{"formula": "non-crystalline In-Zn oxide of metal composition In:Zn = 1:3", "case": "In atom (with a share of the trapped electrons; neighbours O at 2.11, 2.14 and 2.15 Å; nearest metal Zn at 2.59 Å; 2.41 Å from the defect) at interstitial H (charge -1; as a hydroxyl; nearest metals In at 2.4 Å, Zn at 2.5 Å, Zn at 2.6 Å, Zn at 2.8 Å and Zn at 2.9 Å)", "xc": "HSE06 on r2SCAN geometries", "remark": "such values missed their lab check, which had only other elements; a learned potential made the glass; it may ionize in a larger cell; metals trap two of the electrons, and in HSE06 such forms are almost never as stable as charge +1; includes a lasting rearrangement of the glass", "quadrupole coupling C_Q of ¹¹⁵In [MHz]": -381, "field-gradient asymmetry η": 0.05}
{"formula": "amorphous Al2O3 with 7.2×10¹⁴ OH/cm²", "case": "inhibitor layer of tris(dimethylamino)(methyl)silane (bound by SiMe(NMe2)3 + H* → SiC5H15N2* + C2H7N), 1.11 nm² cell", "xc": "r2SCAN+rVV10", "remark": "this method missed its lab check on layers' densities and losses; one patch of a glass that a learned potential made; the slab has a lower form", "reaction energy per added molecule (from 0 to 0.9 per nm²) [eV]": -1.54}
{"formula": "asymmetric 61.9° grain boundary (1 -5 5)/(-7 -1 1) (Σ17) in fluorite PtAl2", "xc": "PBEsol", "remark": "not checked against measurements; may depend on the cell's size", "grain boundary energy [J/m²]": 0.63}
{"formula": "reaction FeF(CO)(g) + e⁻ → Fe(CO)⁺(g) + F⁻(g) + e⁻", "xc": "CCSD(T)//ωB97X-D3(BJ)", "remark": "not checked against measurements", "thermochemical threshold energy at 0 K [eV]": 9.19}
{"formula": "monoclinic ZrO2", "sg": "P21/c, no. 14", "case": "N at the O position neighboring an O vacancy defect (N_O–Vac_O), charge 0, spin 1/2, on the O site with 4 Zr at a mean 2.21 Å and the O site with 3 Zr at a mean 2.09 Å, about C1 symmetry, nucleus: Zr with 7 O at 2.06 to 2.28 Å, 3.39 Å from the atom with the most spin", "xc": "HSE06", "remark": "hardly checked against measurements for such a metal; the orbital term is left out, and may be large; the isotropic part lacks core polarization", "axial ⁹¹Zr hyperfine coupling b (A∥ = a + 2b) [MHz]": -0.43}
{"formula": "neutral C atom interacting with a neutral Bi atom in vacuum", "case": "lowest electronic state found, relative to the separate atoms", "xc": "scalar-relativistic CCSD(T)", "remark": "not checked against measurements", "interaction energy (0.7 Å apart) [eV]": 278.7}
{"formula": "amorphous In-Ga-Zn oxide (In:Ga:Zn = 1:1:4)", "case": "H atom (of a hydroxyl; nearest O at 1.003 and 1.73 Å; its O has Zn at 2.03 Å (which has 4 O), Zn at 2.05 Å (4 O), Zn at 2.10 Å (4 O)) at interstitial H (charge -1; as a hydroxyl; nearest metals Zn at 2.5 Å, Zn at 2.5 Å, Zn at 2.5 Å, Zn at 2.6 Å and Zn at 3.1 Å)", "xc": "r2SCAN", "remark": "such values missed their lab check, which had only other elements; a learned potential made the glass; metals trap two of the electrons, and in HSE06 such forms are almost never as stable as charge +1", "quadrupole coupling C_Q of ²H [MHz]": 0.187, "field-gradient asymmetry η": 0.03}
{"formula": "[CuF4]²⁻ dissolved in water", "case": "square planar, doublet", "xc": "ωB97M-V/SMD//B3LYP-D4 with no outer waters", "Wiberg bond order from Cu to F": 0.21}
{"formula": "gas-phase reaction Si(CH3)2(N(CH3)2)2 + SiH(NH2)3 → SiH(CH3)2(N(CH3)2) + Si(NH2)3(N(CH3)2)", "case": "second reactant: a molecular model of a hydride on nitride; surface modeled: silicon nitride", "xc": "ωB97M-V//ωB97X-D3(BJ)", "remark": "not checked against measurements", "activation enthalpy at 298 K (from separated reactants, singlet path) [kJ/mol]": 87.0}
{"formula": "polar orthorhombic (Pca21) HfO2 with B on 12.5% of the cation sites and compensating vacancies on 3.12% of the O sites", "case": "stress-free, one quasi-random Hf28B4O62 cell, lowest unconstrained path found for polarization reversal in 32 formula units", "xc": "r2SCAN+rVV10", "remark": "not checked against measurements; the saddle is unconfirmed", "switching barrier [meV per formula unit]": 49.2}
{"formula": "o-HfO2", "sg": "Pca21, no. 29", "case": "As interstitial (As_i), with the pure elements as reservoirs", "xc": "rev-vdW-DF2 with HSE06 band edges", "remark": "a lower state may be missing; not checked against measurements", "formation energy with Fermi level in mid gap [eV]": 7.12, "most stable charge with Fermi level in mid gap [e]": 1}
{"formula": "KCu4Sb2", "sg": "R-3m, no. 166", "case": "r2SCAN structure", "xc": "LAK + Boltzmann transport with a constant mean free path", "remark": "the same calculation in r2SCAN missed its lab check; the mean Hall coefficient's sign depends on the scattering that is assumed; so anisotropic that a polycrystal's value can lie far from the mean; numerically unsure, as it hardly conducts in one direction", "ordinary weak-field Hall coefficient at 295 K (negative if electron-like) (field along a) [×10⁻¹⁰ m³/C]": 19.0, "ordinary weak-field Hall coefficient at 295 K (negative if electron-like) (field along c) [×10⁻¹⁰ m³/C]": 5.95, "ordinary weak-field Hall coefficient at 295 K (negative if electron-like) (averaged over directions) [×10⁻¹⁰ m³/C]": 14.7}